Calculated properties

According to PET-OMAD-S (machine-learned potential), orthorhombic B<sub>2</sub>CNb<sub>3</sub> (Amm2) has a shear modulus (Hill average) of 123.0 GPa, a Young's modulus (Hill average) of 312.3 GPa, a Poisson's ratio (Hill average) of 0.269, a longitudinal speed of sound in a polycrystal of 7.324 km/s, a transverse speed of sound in a polycrystal of 4.117 km/s and an elastic Debye temperature of 597.2 K.